r²SCAN+rVV10 predicts that Ca₅PbBr₁₂ (C2/m) has a mean Bader atomic volume of calcium of 13.8 Å^3, a mean Bader atomic volume of lead of 25.0 Å^3 and a mean Bader atomic volume of bromine of 40.7 Å^3.
DFT-r2SCAN predicts that Sc4Mn2Ga3C3 (C2/c) has an average volume per atom of 14.6 A^3/atom.
DFT-r2SCAN gives SrRhPtSi₂ (I4̄m2) a lightness (L*) of 71, a CIELAB a* (+ red, − green) of 6, a CIELAB b* of 5 and a C*_ab of 8.
r²SCAN+rVV10 predicts that K₃YPu₂Te₆ (C2/m) has an E above hull of 0.0 meV atom⁻¹, an energy of cohesion of 3.99 eV atom⁻¹ and a D_calc of 5.61 g/cm^3.
DFT-r2SCAN gives ordered In₀.₂₅Al₀.₇₅P (P4̄3m) an electron effective mass m* of 0.47 m₀.
r²SCAN+U predicts that NiSeO₄ (nickel selenate) (Pmn2₁) has an elastic constant C11 of 150 GPa, an elastic constant C12 of 54.4 GPa, an elastic constant C13 of 54.4 GPa, an elastic constant C22 of 144 GPa, an elastic constant C23 of 57.5 GPa and an elastic constant C33 of 168 GPa.
DFT-r2SCAN predicts that MnFeAl₂ (Pmmm) has a worst-axis resistivity scaling figure of merit ρ_0 × λ of 25.2 ×10⁻¹⁶ Ω m².
DFT-r2SCAN predicts that zirconium tin carbide MAX phase (P6₃/mmc) has an intensity reflection coefficient at 450 nm of 50 %, an intensity reflection coefficient at 550 nm of 48 %, an intensity reflection coefficient at 633 nm of 47 % and an intensity reflection coefficient at 650 nm of 47 %.
DFT-HSE06 gives GdNi₇O₁₂ (Im3̄) a largest sphere-integrated Gd moment magnitude of 6.95 μB and a largest sphere-integrated Ni moment magnitude of 1.12 μB.
r²SCAN+U predicts that SrCo3(CO3)4 (R3) has a band gap pressure coefficient of 7.9 meV/GPa, a calculated hydrostatic deformation potential of the gap (dE_g/dlnV) of -0.83 eV, a logarithmic volume derivative of the magnetic moment of 0.02 and an incompressibility K of 105 GPa.
DFT-r2SCAN predicts that GaAlBi (P2₁/m) has a lightness (L*) of 88, a CIELAB a* (+ red, − green) of 3, a CIELAB b* of 2 and a C*_ab of 4.
DFT-r2SCAN gives CaGdNi₂Al₄ (Amm2) an occupation n_5d per Gd atom of 2.3, a centre of gravity of the occupied Gd 5d states with respect to the Fermi energy of -2.16 eV, an occupation n_4f per Gd atom of 7.0, a centre of gravity of the occupied Gd 4f states with respect to the Fermi energy of -5.26 eV, an occupation n_3d per Ni atom of 8.9 and a centre of gravity of the occupied Ni 3d states with respect to the Fermi energy of -2.12 eV.
r²SCAN shifted to the HSE06 gap gives Na₅OsO₆ (C2/m) a refractive index in the long-wavelength limit of 2.47, a high-frequency dielectric constant of 6.09, a long-wavelength birefringence of 0.610, a Δn at 589 nm of 2.078, an energy at which direct absorption first reaches 1 per micrometre of 1.49 eV and a calculated blueshift of the absorption onset from the bandgap of 0.07 eV.
DFT-r2SCAN predicts that Pt2MnGa (P4/mmm) has a mean Bader charge on platinum atoms of -0.87 e, a mean Bader charge on manganese atoms of 1.01 e and a mean Bader charge on gallium atoms of 0.73 e.
DFT-r2SCAN gives Fe₃SnGe₂ (P6/mmm) a density of electronic states at ε_F of 0.37 per eV per atom.
DFT-r2SCAN gives Ca₃Ag₂Sn₄ (C2/m) an elastic constant C44 of 23.4 GPa, an elastic constant C55 of 15.4 GPa, an elastic constant C66 of 39.8 GPa, an elastic constant C15 of 0.8 GPa, an elastic constant C25 of 3.1 GPa and an elastic constant C35 of -5.1 GPa.
DFT-r2SCAN gives Nb5GaGe2 (I4/mcm) an ε_2 at 0.5 eV excluding the intraband (Drude) term of 66, an ε_2 at 0.75 eV excluding the intraband (Drude) term of 46, an ε_2 at 1 eV excluding the intraband (Drude) term of 37, an ε_2 at 1.25 eV excluding the intraband (Drude) term of 32, an ε_2 at 1.5 eV excluding the intraband (Drude) term of 28 and an ε_2 at 2 eV excluding the intraband (Drude) term of 23.
DFT-r2SCAN gives Cs₂Mg(SeO₄)₂·6H₂O (P2₁/c) a mean Bader charge on cesium atoms of 0.91 e, a mean Bader charge on magnesium atoms of 1.78 e, a mean Bader charge on hydrogen atoms of 0.64 e, a mean Bader charge on selenium atoms of 2.95 e and a mean Bader charge on oxygen atoms of -1.22 e.
DFT-r2SCAN predicts that Y₂Pd₄ZnSn₃ (P4̄m2) has a plasma frequency of 4.44 eV, a √⟨v_F²⟩ of 5.52 ×10⁵ m/s, a bulk resistivity × electron mean free path of 14.4 ×10⁻¹⁶ Ω m², a minimum plasma frequency of 3.20 eV, an ω_p,max of 4.94 eV and a figure of merit ρλ along the optimal transport axis of 11.5 ×10⁻¹⁶ Ω m².
DFT-r2SCAN gives Ca2MgIr2Al (Ibam) an ε_2 at 3 eV excluding the intraband (Drude) term of 12 and an ε_2 at 5 eV excluding the intraband (Drude) term of 4.2.
DFT-r2SCAN gives Y₃Mg₂RhIr₂In (Amm2) a plasma frequency of 3.17 eV, a √⟨v_F²⟩ of 3.41 ×10⁵ m/s, a bulk resistivity × electron mean free path of 18.3 ×10⁻¹⁶ Ω m², a minimum plasma frequency of 2.82 eV, an ω_p,max of 3.61 eV and a figure of merit ρλ along the optimal transport axis of 13.8 ×10⁻¹⁶ Ω m².
DFT-r2SCAN gives LaMg₂Pd₂Sn₂ (R3̄m) a NN Pd–Sn separation of 2.72 angstrom, a NN Mg–Pd separation of 2.77 angstrom and a NN La–Sn separation of 3.31 angstrom.
r²SCAN + SOC gives In4Se3S (Pmn21) a valence-band spin-splitting energy of 0.00 meV and a SOC-induced conduction-band spin splitting of 0.00 meV.
r²SCAN+U+rVV10 predicts that NaTlV2Cl8 (R-3) has a site-projected magnetic moment of V of 1.65 μB.